At the r²SCAN level, rutile GeO2 (P42/mnm) shows a bulk modulus of 270 GPa. In experiments on GeO2 (P42/mnm), the bulk modulus is 259 GPa (tetragonal).
At the PBEsol level, MgSnN2 (P3m1) (on the lattice of MgGeN2) shows a bulk modulus of 237 GPa.
According to MACE-MPA-0 (machine-learned potential), trigonal ordered In0.5Ga0.25Al0.25O (P-3m1) has a bulk modulus of 131 GPa.
At the MACE-MPA-0 (machine-learned potential) level, inverse spinel cadmium stannate (Imma) shows a bulk modulus of 117 GPa.
At the PET-OMat-S (machine-learned potential) level, tetragonal Au4VO4 (I-42m) shows a bulk modulus of 93 GPa.
At the PBE level, Sc4InN5 (I4/mmm) shows a bulk modulus of 189 GPa.
At the SevenNet-0 (machine-learned potential) level, CuBiTe2 (P-4m2) shows a bulk modulus of 40 GPa.
According to PBE, orthorhombic SnTiSi2O8 (Cmmm) has a bulk modulus of 229 GPa.
According to PBEsol, trigonal ordered In0.5Ga0.5P (P3m1) has a bulk modulus of 73 GPa.
According to PET-OMAD-S+D3(BJ) (machine-learned potential), wurtzite InSb (P63mc) has a bulk modulus of 42 GPa. In the lab, InSb (F-43m) shows a bulk modulus of 46.6 GPa (293 K).
According to PET-OMAD-S (machine-learned potential), rhombohedral ordered In1.5Ga0.5AsBi (R3m) has a bulk modulus of 43 GPa.
According to PBE+D3(BJ), KYF2I2 (R3m) has a bulk modulus of 23 GPa.
According to PET-OMat-S (machine-learned potential), cubic KSc3VP4 (P-43m) has a bulk modulus of 46 GPa.
According to PET-OMat-S (machine-learned potential), rhombohedral ZrMoN2 (R-3m) has a bulk modulus of 287 GPa.
According to MACE-MPA-0 (machine-learned potential), rhombohedral ScInAl2O6 (R3) has a bulk modulus of 170 GPa.
According to PBEsol, cubic Ca3CTe (Pm-3m) has a bulk modulus of 49 GPa.
According to EAM (force field), orthorhombic Co3Au3Al2 (Fmmm) has a bulk modulus of 137 GPa.
According to PBEsol, rhombohedral Al2NP (R3m) has a bulk modulus of 111 GPa.
At the PET-OMAD-S (machine-learned potential) level, trigonal HfTa5C6 (P-3m1) shows a bulk modulus of 294 GPa.
At the PET-MAD-S 1.6 (machine-learned potential) level, monoclinic HgCd5Se5Te (Cm) shows a bulk modulus of 45 GPa.
According to PET-MAD-S 1.6 (machine-learned potential), half-Heusler TiPdSn has a bulk modulus of 119 GPa.
At the SevenNet-l3i5 (machine-learned potential) level, orthorhombic BaCoOSe (Cmcm) shows a bulk modulus of 40 GPa.
At the PBEsol level, B5AlP4As2 (Cm) shows a bulk modulus of 138 GPa.
At the PBEsol level, GaInAl2N4 (P2/m) shows a bulk modulus of 228 GPa.
At the PET-OMat-S+D3(BJ) (machine-learned potential) level, trigonal VBr2 (vanadium(II) bromide) (P-3m1) (remark: not the ground state) shows a bulk modulus of 27 GPa. In the lab, it shows a bulk modulus of 23.9 GPa.
According to MACE-MPA-0 (machine-learned potential), PbSrHf2O6 (Fm-3m) has a bulk modulus of 171 GPa.
According to PET-OMat-S (machine-learned potential), rhombohedral Zr2W2C3 (R3m) has a bulk modulus of 242 GPa.
At the EAM (force field) level, tetragonal Co9PtNi2 (P4/mmm) shows a bulk modulus of 180 GPa.
According to rigid-ion Morse (force field), trigonal Ba2SrSn3O9 (P-3m1) has a bulk modulus of 154 GPa.
At the PBEsol level, cubic CsPbBr3 (cesium lead bromide) (Pm-3m) (in the unit cell of CsPbI3) shows a bulk modulus of 8 GPa. Experimentally, unstrained CsPbBr3 (Pnma) has a bulk modulus of 15.5 GPa.
According to PBEsol, rhombohedral ordered Mg0.25Cd0.5Zn0.25S (R3m) has a bulk modulus of 63 GPa.
According to GFN1-xTB (tight binding), Mo3ReS8 (Imm2) (remark: doubtful: it relaxed to a cell whose proportions differ from the given one's by over 8%) has a bulk modulus of 52 GPa.